With r2SCAN+rVV10, we obtain for Pnnm RuSb2(010) on R-3m GeSb2Te4(0001) an interfacial work of separation of 0.329 J/m2, a shortest film–substrate distance of 3.16 angstrom and an interface dipole potential step ΔV of 0.171 eV.
With r2SCAN+rVV10, we obtain for an Ag (110) [Fm3̄m]/PdTe (101̄0) [P6₃/mmc] junction an interfacial work of separation of 1.60 J/m2, a shortest film–substrate distance of 2.85 angstrom and a contact potential difference Φ(Ag) − Φ(PdTe) of -0.718 eV.